Relaxed structures from a DFT study of these cases:
- an O vacancy with added NH near the interface of orthorhombic HfO2(100) on amorphous SiO2
- an O vacancy near the interface of orthorhombic HfO2(100) on amorphous SiO2

They can include metastable forms and reference structures, such as a clean host or a free molecule. Learned potentials proposed many of the starting structures, and made any amorphous part.

A periodic cell (HHf50NO173Si37, charge +3, net moment 1 μB), relaxed in r2SCAN:
262
Lattice="11.2608 0 0 0.0512 11.2991 0 0 0 25.829" pbc="T T T"
O 9.614 7.99 0.009
O 11.138 10.246 0.035
O 6.687 1.093 0.132
O 2.838 6.032 0.145
O 4.904 7.673 0.224
O 9.25 1.903 0.295
O 0.303 6.764 0.325
O 7.209 8.852 0.292
O 4.828 4.134 0.428
O 2.425 10.929 0.394
Hf 2.405 1.841 0.923
Hf 9.061 4.112 0.922
Hf 1.066 4.95 0.893
Hf 3.524 9.302 1.066
Hf 4.596 5.886 1.238
Hf 11.235 8.585 1.164
Hf 6.789 10.706 1.235
Hf 5.874 2.789 1.335
Hf 10.418 0.615 1.414
Hf 8.179 7.387 1.397
O 4.22 1.59 1.793
O 10.854 3.694 1.831
O 8.741 10.695 1.762
O 6.527 6.182 1.871
O 1.832 8.427 1.9
O 7.67 3.326 2.41
O 2.018 3.401 2.43
O 5.334 10.065 2.422
O 0.939 1.094 2.452
O 8.847 5.591 2.579
O 9.888 7.907 2.551
O 6.473 1.023 2.718
O 3.241 5.579 2.651
O 4.14 7.907 2.668
O 10.995 10.191 2.675
O 0.723 6.109 2.957
O 7.48 8.595 3.041
O 3.02 10.677 3.041
O 9.765 1.618 3.119
O 5.297 3.957 3.057
Hf 4.6 0.515 3.585
Hf 0.265 2.841 3.573
Hf 7.017 5.097 3.61
Hf 2.397 7.295 3.581
Hf 9.227 9.665 3.682
Hf 7.922 1.816 3.982
Hf 3.418 4.056 3.973
Hf 10.258 6.286 3.981
Hf 5.622 8.56 3.958
Hf 1.261 10.838 3.958
O 3.473 1.951 4.474
O 10.3 4.221 4.514
O 5.797 6.493 4.492
O 1.258 8.748 4.527
O 8.06 11.055 4.54
O 0.51 1.288 5.026
O 7.278 3.561 5.049
O 5.038 10.322 5.049
O 2.737 5.804 5.096
O 9.528 8.083 5.053
O 1.661 3.542 5.207
O 8.428 5.815 5.214
O 6.137 1.3 5.299
O 3.937 8.047 5.303
O 10.661 10.343 5.253
O 4.649 4.245 5.72
O 0.155 6.515 5.736
O 6.91 8.797 5.731
O 2.445 11.034 5.747
O 9.122 2.02 5.763
Hf 2.292 1.793 6.228
Hf 9.086 4.075 6.234
Hf 4.57 6.298 6.239
Hf 0.057 8.604 6.228
Hf 6.831 10.858 6.244
Hf 10.323 0.63 6.568
Hf 5.863 2.883 6.603
Hf 1.352 5.118 6.593
Hf 8.093 7.403 6.561
Hf 3.641 9.641 6.607
O 6.407 6.216 7.127
O 4.108 1.772 7.21
O 10.891 3.959 7.163
O 1.887 8.537 7.175
O 8.638 10.792 7.178
O 0.825 1.138 7.6
O 3.127 5.643 7.65
O 7.638 3.43 7.7
O 9.85 7.943 7.652
O 5.41 10.213 7.702
O 8.783 5.673 7.849
O 10.999 10.161 7.823
O 6.505 1.175 7.931
O 1.971 3.373 7.894
O 4.245 7.959 7.949
O 9.747 1.732 8.432
O 5.278 3.982 8.39
O 0.747 6.265 8.356
O 7.503 8.529 8.394
O 3.07 10.797 8.379
Hf 6.996 5.179 8.85
Hf 2.429 7.405 8.824
Hf 9.182 9.704 8.847
Hf 4.725 0.664 8.881
Hf 0.165 2.907 8.896
Hf 1.202 10.86 9.091
Hf 3.437 4.001 9.206
Hf 10.164 6.436 9.194
Hf 7.915 1.91 9.29
Hf 5.697 8.69 9.28
O 5.813 6.613 9.703
O 10.334 4.392 9.844
O 1.31 8.779 9.817
O 3.53 1.963 9.94
O 8.146 11.173 9.924
O 0.6 1.287 10.132
O 2.782 5.788 10.172
O 9.589 8.151 10.268
O 5.02 10.462 10.344
O 7.332 3.694 10.383
O 10.656 10.386 10.362
O 8.375 5.97 10.453
O 6.182 1.454 10.594
O 1.637 3.569 10.588
O 3.975 8.163 10.697
O 4.689 4.216 10.973
O 2.226 10.965 10.988
O 9.178 2.202 11.119
O 0.172 6.634 11.086
O 6.912 8.918 11.075
Hf 4.563 6.23 11.253
Hf 2.194 1.665 11.447
Hf 11.283 8.701 11.423
Hf 9.07 4.261 11.475
Hf 6.825 10.953 11.641
Hf 10.066 0.49 11.703
Hf 1.373 5.269 11.799
Hf 3.612 9.853 11.861
Hf 8.039 7.482 11.975
Hf 6.009 2.997 12.054
O 6.182 6.232 12.401
O 10.934 4.099 12.523
N 1.947 8.733 12.641
O 8.524 11.084 12.574
O 0.359 1.537 12.658
O 3.097 6.052 12.678
O 3.486 0.739 12.85
O 9.72 8.219 12.851
O 8.788 5.733 12.991
O 10.979 10.271 12.97
O 6.116 1.188 13.081
O 5.218 10.239 13.125
O 2.003 3.35 13.204
O 7.663 3.622 13.2
Si 0.378 2.955 13.413
O 4.581 3.268 13.452
Si 4.833 0.445 13.763
O 1.201 5.949 13.829
O 7.146 7.985 13.763
O 2.359 9.38 13.79
Si 6.066 6.828 13.983
Si 10.177 9.28 14.009
Si 8.037 4.913 14.207
Si 3.277 3.491 14.342
O 4.532 7.116 14.307
Si 2.994 6.34 14.359
H 0.466 5.966 14.45
O 6.681 5.571 14.813
O 0.113 8.525 14.815
O 11.102 2.866 14.87
O 3.242 4.909 15.067
O 9.066 9.644 15.1
Si 1.63 8.735 15.26
O 4.707 0.635 15.368
O 2.857 2.348 15.401
O 9.062 4.89 15.446
O 2.41 7.382 15.477
O 0.326 0.422 15.898
Si 11.034 1.91 16.177
Si 4.067 1.808 16.354
O 9.438 7.381 16.428
O 9.473 1.735 16.514
O 5.029 3.118 16.48
O 1.716 9.68 16.541
Si 9.104 8.972 16.608
Si 9.45 5.796 16.768
Si 0.476 10.603 17.089
O 10.874 5.175 17.228
O 0.581 2.725 17.303
O 7.451 3.134 17.275
O 10.371 9.739 17.304
O 7.691 9.181 17.385
Si 5.979 3.593 17.719
O 3.61 1.388 17.845
Si 8.665 2.246 17.82
O 8.513 5.547 18.021
O 5.992 5.162 18.141
Si 11.091 3.863 18.187
O 0.766 0.097 18.443
O 8.091 0.967 18.599
O 9.704 3.155 18.682
Si 7.004 8.929 18.869
O 5.518 2.719 18.991
Si 7.256 5.818 18.971
O 7.272 7.393 19.235
O 5.397 9.06 19.156
Si 4.201 1.847 19.323
O 0.738 4.254 19.426
O 1.285 6.873 19.674
Si 8.41 0.107 19.93
O 0.577 9.36 19.912
O 7.735 9.97 19.861
Si 0.318 10.937 19.926
O 4.653 0.531 20.111
O 10.029 11.213 20.081
O 3.262 2.684 20.361
O 7.447 5.087 20.39
Si 1.191 5.429 20.405
O 3.057 8.733 20.437
Si 1.521 8.232 20.53
Si 4.663 8.791 20.601
O 2.66 5.14 20.975
O 1.022 0.43 21.092
O 7.941 0.959 21.189
O 5.099 4.326 21.169
O 5.183 7.433 21.321
Si 3.583 3.911 21.415
Si 4.683 0.187 21.701
Si 6.585 4.634 21.68
O 0.169 5.529 21.659
O 5.083 9.92 21.692
O 0.969 7.992 22.043
O 7.253 3.301 22.274
O 3.266 0.428 22.38
Si 7.228 1.702 22.391
Si 1.693 0.658 22.527
O 5.73 1.114 22.509
O 6.471 5.776 22.827
Si 0.397 6.662 22.794
Si 5.446 7.03 22.868
O 3.408 3.666 23.016
O 1.401 2.138 23.122
O 4.06 6.721 23.634
O 1.216 10.888 23.641
O 8.079 1.394 23.746
O 10.3 6.785 23.656
O 6.161 8.226 23.731
O 1.566 6.271 23.828
Si 2.526 2.843 24.091
Si 2.785 6.982 24.625
O 3.32 1.738 24.951
Si 7.891 1.923 25.23
Si 10.109 6.441 25.235
O 2.61 8.503 25.16
Si 5.849 8.694 25.22
Si 1.13 11.077 25.221
O 1.87 3.577 25.453
O 10.61 4.782 25.475
O 7.399 3.424 25.602
O 5.178 10.12 25.619
O 0.577 1.248 25.756
O 8.573 5.892 25.807

A periodic cell (HHf50NO173Si37), relaxed in r2SCAN:
262
Lattice="11.2608 0 0 0.0512 11.2991 0 0 0 25.829" pbc="T T T"
O 9.635 7.959 0.005
O 11.153 10.215 0.035
O 6.694 1.065 0.146
O 2.861 6.013 0.125
O 4.921 7.649 0.214
O 9.262 1.869 0.268
O 0.337 6.751 0.311
O 7.228 8.835 0.283
O 4.85 4.126 0.417
O 2.439 10.915 0.384
Hf 2.403 1.822 0.945
Hf 9.074 4.088 0.936
Hf 1.089 4.949 0.961
Hf 3.537 9.297 1.101
Hf 11.249 8.56 1.179
Hf 5.871 2.773 1.346
Hf 4.605 5.87 1.257
Hf 6.806 10.683 1.263
Hf 10.421 0.594 1.429
Hf 8.191 7.358 1.4
O 4.225 1.567 1.785
O 10.866 3.656 1.83
O 8.756 10.679 1.752
O 6.545 6.158 1.859
O 1.847 8.398 1.891
O 0.95 1.059 2.446
O 7.675 3.291 2.405
O 2.017 3.362 2.436
O 5.328 10.022 2.408
O 9.896 7.873 2.549
O 3.206 5.534 2.623
O 8.857 5.561 2.564
O 4.152 7.852 2.644
O 6.467 0.99 2.724
O 10.998 10.166 2.672
O 0.719 6.076 2.936
O 5.297 3.953 3.035
O 7.489 8.586 3.009
O 3.024 10.638 3.012
O 9.767 1.593 3.109
Hf 4.603 0.482 3.604
Hf 0.268 2.809 3.603
Hf 7.034 5.066 3.627
Hf 2.419 7.266 3.604
Hf 9.246 9.626 3.708
Hf 7.926 1.779 4.008
Hf 3.424 4.027 3.994
Hf 10.264 6.249 4.006
Hf 5.637 8.526 3.959
Hf 1.266 10.805 3.973
O 3.484 1.927 4.452
O 10.299 4.188 4.506
O 5.799 6.46 4.463
O 1.253 8.712 4.502
O 8.073 11.019 4.525
O 0.51 1.249 5.007
O 7.277 3.524 5.04
O 5.049 10.282 5.017
O 2.743 5.766 5.083
O 9.534 8.044 5.05
O 1.669 3.503 5.197
O 8.435 5.777 5.195
O 3.923 8.016 5.242
O 6.155 1.254 5.298
O 10.681 10.3 5.252
O 4.66 4.205 5.707
O 0.174 6.475 5.717
O 6.917 8.75 5.693
O 2.463 11.003 5.716
O 9.127 1.98 5.753
Hf 4.569 6.282 6.249
Hf 2.297 1.759 6.256
Hf 9.075 4.039 6.272
Hf 0.076 8.562 6.255
Hf 6.839 10.815 6.271
Hf 10.319 0.586 6.599
Hf 5.849 2.829 6.632
Hf 1.358 5.074 6.63
Hf 8.093 7.368 6.588
Hf 3.647 9.604 6.604
O 10.9 3.902 7.146
O 6.412 6.158 7.091
O 1.911 8.49 7.145
O 4.118 1.696 7.176
O 8.65 10.725 7.166
O 0.833 1.079 7.567
O 3.153 5.59 7.63
O 9.874 7.892 7.64
O 5.405 10.158 7.637
O 7.628 3.382 7.694
O 8.767 5.626 7.818
O 4.283 7.896 7.834
O 11.009 10.118 7.817
O 6.516 1.109 7.94
O 1.987 3.321 7.872
O 0.767 6.197 8.333
O 9.738 1.682 8.415
O 5.268 3.898 8.386
O 7.512 8.473 8.353
O 3.078 10.713 8.389
Hf 2.522 7.35 8.841
Hf 4.743 0.584 8.93
Hf 0.184 2.804 8.898
Hf 6.952 5.153 8.877
Hf 9.209 9.655 8.894
Hf 1.22 10.694 9.148
Hf 10.176 6.38 9.176
Hf 7.903 1.87 9.339
Hf 3.45 3.935 9.261
Hf 5.69 8.627 9.289
O 5.695 6.519 9.656
O 1.252 8.645 9.717
O 10.303 4.296 9.8
O 3.513 1.876 9.941
O 8.255 11.173 9.949
O 0.637 1.137 10.071
O 2.731 5.718 10.13
O 5.167 10.392 10.227
O 9.574 8.104 10.264
O 7.28 3.663 10.382
O 8.384 5.921 10.383
O 10.693 10.274 10.36
O 1.594 3.44 10.521
O 3.881 8.096 10.527
O 6.162 1.409 10.611
O 4.639 4.22 10.977
O 11.25 6.488 11.026
O 6.963 8.87 10.983
O 9.134 2.168 11.124
O 2.227 10.699 11.195
Hf 4.471 6.304 11.372
Hf 2.178 1.468 11.473
Hf 9.017 4.226 11.46
Hf 0.232 8.55 11.519
Hf 9.96 0.364 11.641
Hf 1.261 5.128 11.65
Hf 6.675 10.89 11.682
Hf 8.225 7.508 11.847
Hf 5.898 3.027 12.107
O 6.366 6.279 12.145
O 10.832 3.977 12.445
Hf 3.283 9.372 12.421
O 0.328 1.478 12.58
O 2.926 5.725 12.603
O 8.431 11.005 12.552
N 1.829 7.979 12.652
O 3.485 1.102 12.915
O 9.914 8.108 12.95
O 10.948 10.297 12.929
O 8.802 5.754 12.979
O 6.069 1.253 13.134
O 5.12 10.354 13.112
O 1.907 3.391 13.172
O 7.513 3.739 13.202
O 4.565 7.572 13.235
Si 0.333 2.886 13.35
O 4.582 3.561 13.54
O 7.251 8.179 13.546
Si 6.085 7.104 13.582
Si 4.739 0.537 13.78
O 0.745 5.863 13.768
H 11.223 6.43 13.776
Si 2.292 6.583 13.98
Si 10.277 9.307 14.029
Si 7.854 5.077 14.142
O 2.691 10.019 14.25
Si 3.176 3.814 14.283
O 6.507 5.899 14.617
O 11.033 2.769 14.804
O 2.915 5.263 14.895
O 0.258 8.852 14.944
O 9.093 9.628 15.087
O 2.47 7.598 15.252
Si 1.849 9.086 15.263
O 4.64 0.812 15.387
O 2.857 2.687 15.424
O 8.751 4.957 15.481
O 0.306 0.37 15.936
Si 11.028 1.871 16.139
Si 4.032 2.03 16.312
O 9.446 7.379 16.403
O 9.467 1.75 16.52
O 5.083 3.263 16.529
Si 9.114 8.97 16.584
Si 9.388 5.797 16.732
O 1.745 9.681 16.791
O 10.808 5.104 17.088
O 0.594 2.714 17.239
Si 0.446 10.575 17.157
O 7.486 3.147 17.408
O 7.683 9.146 17.372
O 10.314 9.738 17.379
O 3.557 1.585 17.814
Si 6.014 3.642 17.79
Si 8.72 2.243 17.855
Si 11.115 3.864 18.102
O 8.594 5.601 18.105
O 6.056 5.21 18.217
O 0.579 0.185 18.493
O 8.201 0.934 18.622
O 9.775 3.143 18.707
Si 7.004 8.924 18.851
Si 7.324 5.851 19.036
O 5.513 2.766 19.052
O 5.387 9.018 19.12
Si 4.159 1.921 19.302
O 0.78 4.327 19.314
O 7.321 7.423 19.316
O 1.286 6.915 19.654
O 0.646 9.42 19.923
O 7.663 9.996 19.859
Si 8.397 0.091 19.974
Si 0.265 10.97 19.981
O 4.557 0.556 20.051
O 9.974 11.093 20.297
O 3.258 2.732 20.4
Si 1.199 5.458 20.354
O 7.49 5.106 20.456
Si 1.533 8.254 20.534
O 3.079 8.713 20.477
Si 4.685 8.791 20.584
O 2.659 5.18 20.962
O 0.975 0.506 21.114
O 7.875 1.003 21.171
O 5.097 4.394 21.212
O 5.226 7.454 21.327
Si 3.579 3.961 21.442
Si 4.64 0.211 21.639
O 0.176 5.531 21.615
O 5.111 9.961 21.628
Si 6.591 4.666 21.721
O 0.942 7.994 22.029
O 7.227 3.321 22.322
O 3.234 0.395 22.356
Si 7.175 1.72 22.395
Si 1.675 0.681 22.542
O 5.662 1.166 22.453
Si 0.407 6.645 22.777
O 6.496 5.811 22.865
Si 5.46 7.058 22.879
O 3.391 3.709 23.039
O 1.411 2.16 23.144
O 4.068 6.732 23.615
O 1.2 10.898 23.642
O 8.019 1.365 23.74
O 10.317 6.739 23.651
O 6.159 8.267 23.727
O 1.593 6.27 23.792
Si 2.535 2.858 24.124
Si 2.797 6.978 24.624
O 3.332 1.736 24.949
Si 7.887 1.898 25.236
Si 10.136 6.41 25.242
O 2.626 8.498 25.152
Si 5.856 8.692 25.236
Si 1.135 11.06 25.23
O 1.884 3.569 25.489
O 10.637 4.764 25.499
O 7.409 3.401 25.599
O 5.186 10.112 25.633
O 0.582 1.23 25.755
O 8.592 5.863 25.796

A periodic cell (HHf50NO173Si37), relaxed in r2SCAN:
262
Lattice="11.2608 0 0 0.0512 11.2991 0 0 0 25.829" pbc="T T T"
O 9.64 7.983 0.002
O 11.152 10.235 0.031
O 6.699 1.086 0.136
O 2.865 6.023 0.157
O 4.927 7.651 0.212
O 9.267 1.909 0.291
O 0.336 6.77 0.319
O 7.232 8.85 0.269
O 4.851 4.148 0.42
O 2.44 10.925 0.383
Hf 2.401 1.848 0.945
Hf 9.071 4.119 0.946
Hf 1.085 4.963 0.953
Hf 3.542 9.305 1.085
Hf 11.251 8.584 1.181
Hf 6.805 10.698 1.248
Hf 5.874 2.797 1.349
Hf 4.613 5.884 1.281
Hf 10.422 0.621 1.432
Hf 8.196 7.386 1.4
O 8.755 10.708 1.742
O 4.224 1.595 1.775
O 10.865 3.686 1.834
O 6.552 6.187 1.867
O 1.852 8.421 1.886
O 0.951 1.094 2.445
O 7.673 3.322 2.411
O 2.019 3.399 2.43
O 5.32 10.052 2.388
O 9.897 7.903 2.548
O 8.861 5.591 2.567
O 4.154 7.881 2.637
O 6.465 1.017 2.717
O 3.221 5.568 2.66
O 10.998 10.195 2.666
O 0.725 6.103 2.943
O 5.295 3.984 3.037
O 7.486 8.626 2.994
O 3.02 10.67 3.013
O 9.768 1.621 3.113
Hf 4.597 0.514 3.594
Hf 0.268 2.845 3.606
Hf 7.035 5.098 3.635
Hf 2.421 7.3 3.608
Hf 9.245 9.661 3.704
Hf 7.921 1.812 4.009
Hf 3.425 4.06 4.014
Hf 10.271 6.28 4.01
Hf 5.637 8.559 3.951
Hf 1.263 10.84 3.97
O 3.48 1.96 4.448
O 10.296 4.218 4.507
O 5.8 6.494 4.472
O 1.245 8.746 4.492
O 8.067 11.054 4.515
O 0.508 1.289 5.01
O 7.271 3.559 5.046
O 9.532 8.077 5.041
O 5.047 10.318 5.001
O 2.738 5.808 5.115
O 1.671 3.541 5.211
O 8.434 5.808 5.193
O 3.924 8.053 5.229
O 10.675 10.341 5.242
O 6.153 1.295 5.3
O 4.652 4.245 5.725
O 0.169 6.503 5.729
O 6.916 8.787 5.679
O 2.453 11.042 5.712
O 9.121 2.019 5.754
Hf 2.295 1.797 6.262
Hf 9.069 4.072 6.275
Hf 4.558 6.327 6.262
Hf 0.076 8.601 6.25
Hf 6.832 10.854 6.264
Hf 10.322 0.629 6.594
Hf 5.842 2.866 6.647
Hf 8.087 7.402 6.579
Hf 3.642 9.643 6.591
Hf 1.363 5.115 6.654
O 10.901 3.95 7.147
O 6.398 6.196 7.106
O 1.921 8.502 7.114
O 4.115 1.724 7.165
O 8.644 10.777 7.152
O 0.833 1.129 7.573
O 9.872 7.925 7.619
O 5.395 10.204 7.616
O 7.616 3.421 7.702
O 3.157 5.637 7.69
O 8.746 5.66 7.808
O 4.281 7.939 7.821
O 11.006 10.169 7.794
O 6.51 1.151 7.945
O 1.993 3.372 7.909
O 7.51 8.519 8.324
O 9.742 1.723 8.417
O 5.244 3.915 8.426
O 0.774 6.222 8.363
O 3.071 10.761 8.371
Hf 4.73 0.641 8.926
Hf 0.182 2.87 8.918
Hf 6.926 5.185 8.893
Hf 2.517 7.413 8.851
Hf 9.205 9.705 8.867
Hf 10.156 6.395 9.148
Hf 1.216 10.778 9.135
Hf 7.907 1.911 9.34
Hf 3.425 4.019 9.329
Hf 5.693 8.667 9.264
O 1.201 8.717 9.616
O 5.668 6.548 9.68
O 10.241 4.302 9.776
O 8.237 11.211 9.938
O 3.508 1.951 9.959
O 0.647 1.227 10.079
O 2.728 5.825 10.249
O 9.548 8.134 10.203
O 5.19 10.437 10.184
O 10.675 10.344 10.337
O 7.278 3.694 10.398
O 8.366 5.948 10.371
O 3.913 8.171 10.482
O 6.153 1.452 10.604
O 1.593 3.581 10.601
O 11.159 6.47 11.023
O 6.961 8.895 10.958
O 4.624 4.289 11.052
O 2.242 10.79 11.127
O 9.132 2.197 11.155
Hf 4.454 6.392 11.427
Hf 0.177 8.573 11.423
Hf 2.179 1.525 11.485
Hf 9.033 4.264 11.461
Hf 6.684 10.91 11.65
Hf 9.958 0.391 11.665
Hf 1.298 5.323 11.774
Hf 8.22 7.535 11.814
Hf 5.898 3.035 12.098
O 6.372 6.331 12.143
N 1.827 7.96 12.29
Hf 3.236 9.35 12.309
O 10.863 4.064 12.498
O 0.307 1.513 12.579
O 8.439 11.003 12.55
O 3.467 1.081 12.945
O 3.037 5.698 12.878
O 9.895 8.13 12.889
O 10.99 10.297 12.937
O 8.782 5.782 12.97
O 5.124 10.345 13.024
O 6.078 1.246 13.111
O 7.482 3.769 13.205
O 4.606 7.666 13.2
O 1.901 3.363 13.267
Si 0.306 2.908 13.37
O 7.292 8.233 13.539
O 4.579 3.443 13.601
Si 6.111 7.183 13.566
Si 4.761 0.493 13.74
O 0.84 5.891 13.961
Si 10.327 9.261 13.994
Si 7.824 5.113 14.123
H 0.228 6.631 14.106
O 2.675 9.884 14.181
Si 3.189 3.532 14.371
Si 2.448 6.175 14.354
O 6.492 5.962 14.609
O 10.991 2.715 14.821
O 0.316 8.624 14.825
O 9.196 9.606 15.1
O 2.948 4.904 15.213
Si 1.883 8.94 15.193
O 2.609 7.474 15.26
O 4.725 0.658 15.374
O 2.841 2.365 15.448
O 8.722 4.958 15.459
O 0.36 0.308 15.934
Si 11.027 1.791 16.143
Si 4.076 1.817 16.336
O 9.479 7.348 16.411
O 5.035 3.136 16.512
O 9.476 1.598 16.552
Si 9.171 8.942 16.592
Si 9.381 5.763 16.713
O 1.769 9.543 16.709
O 10.793 5.041 17.051
Si 0.534 10.497 17.135
O 0.565 2.649 17.257
O 7.473 3.095 17.292
O 7.74 9.138 17.378
O 10.394 9.682 17.381
Si 6.006 3.578 17.725
Si 8.672 2.18 17.82
O 3.648 1.39 17.851
Si 11.068 3.812 18.091
O 6.051 5.153 18.134
O 8.592 5.56 18.087
O 0.783 0.056 18.476
O 8.053 0.943 18.637
O 9.716 3.095 18.67
Si 7.039 8.904 18.852
O 5.543 2.736 19.023
Si 7.297 5.802 18.985
O 5.428 9.052 19.146
Si 4.228 1.846 19.318
O 0.7 4.305 19.316
O 7.279 7.374 19.261
O 1.271 6.89 19.658
O 7.762 9.93 19.869
Si 8.404 0.081 19.951
O 0.565 9.368 20.015
Si 0.317 10.945 19.953
O 4.688 0.538 20.121
O 10.025 11.229 20.106
Si 1.167 5.426 20.349
O 3.277 2.668 20.365
O 7.457 5.066 20.407
O 3.075 8.715 20.407
Si 1.538 8.225 20.543
Si 4.682 8.78 20.585
O 2.636 5.112 20.912
O 1.001 0.471 21.109
O 7.915 0.907 21.223
O 5.079 4.357 21.174
O 5.197 7.427 21.317
Si 3.567 3.909 21.406
O 0.177 5.509 21.633
Si 4.679 0.179 21.705
Si 6.573 4.624 21.682
O 5.076 9.912 21.683
O 1.036 7.94 22.062
O 7.216 3.273 22.264
O 3.254 0.423 22.361
Si 7.214 1.678 22.415
Si 1.687 0.675 22.541
O 5.718 1.086 22.547
O 6.484 5.77 22.826
Si 0.437 6.613 22.8
Si 5.455 7.024 22.87
O 3.386 3.68 23.007
O 1.398 2.155 23.131
O 4.068 6.701 23.62
O 1.216 10.896 23.644
O 10.339 6.756 23.654
O 6.167 8.223 23.722
O 8.084 1.4 23.757
O 1.602 6.213 23.83
Si 2.522 2.859 24.112
Si 2.806 6.961 24.637
O 3.319 1.743 24.944
O 2.633 8.489 25.139
Si 7.9 1.927 25.249
Si 10.138 6.434 25.246
Si 5.861 8.686 25.222
Si 1.137 11.075 25.231
O 1.879 3.586 25.473
O 10.633 4.784 25.499
O 7.409 3.427 25.603
O 5.189 10.111 25.603
O 0.583 1.246 25.751
O 8.592 5.89 25.795
